Calculations on a sheet of manganese chloride with PBEsol+U yield a largest spin moment on one atom of 4.443 μB.

With DFT-PBEsol, we obtain for rhombohedral AgAuI2 [No. 160] a density of 6.942 g/cm³, a mean distance to the nearest neighbour of 2.784 Å, a lattice constant a of 4.566 Å, a lattice constant c of 22.20 Å and a mean distance from the Ag site to its 4 nearest neighbours of 2.799 Å.